Sc2Ir2Ga3 [C2/m]; r²SCAN; states at the Fermi level per eV per atom of its element (Sc 3d) 0.65; states at the Fermi level per eV per atom of its element (Ir 5d) 0.26; states at the Fermi level per eV per atom of its element (Ga 4s) 0.033; states at the Fermi level per eV per atom of its element (Ga 4p) 0.31
ZrFe2P2 [P-3m1]; r²SCAN; states at the Fermi level per eV per atom of its element (Zr 4d) 0.55; states at the Fermi level per eV per atom of its element (Fe 3d) 1.03; states at the Fermi level per eV per atom of its element (P 3p) 0.12
Y12Fe5C15 [P-62m, #189]; r²SCAN; states at the Fermi level per eV per atom of its element (Y 4d) 0.38; states at the Fermi level per eV per atom of its element (Fe 3d) 0.30; states at the Fermi level per eV per atom of its element (C 2p) 0.11
CsTi3Bi5 [P6/mmm]; r2SCAN+rVV10; states at the Fermi level per eV per atom of its element (Ti 3d) 0.93; states at the Fermi level per eV per atom of its element (Bi 6s) 0.011; states at the Fermi level per eV per atom of its element (Bi 6p) 0.31